Calculated properties

step N2H4* → NH2NH* + H* on DMPD-precovered Ru(0001) (1.3 DMPD/nm²), 1.59 nm² cell, dmpd: 2,4-dimethylpentadienyl / RPBE//rev-vdW-DF2 (remark: not checked against measurements) / reaction energy (each species adsorbed separately) -0.59 eV
amorphous In-Ga mixed oxide with a molar In-to-Ga ratio of 1:1, O atom (bonded to 3 In and 1 Ga; 3.43 Å from the defect) at interstitial H (charge +1; as a hydroxyl; nearest metals Ga at 2.5 Å, In at 2.7 Å, In at 2.7 Å, Ga at 2.8 Å and In at 3.1 Å) / HSE06 on r2SCAN geometries (remark: such values missed their lab check; a learned potential made the glass; the sign means little, as η is near 1) / quadrupole coupling C_Q of ¹⁷O -2.32 MHz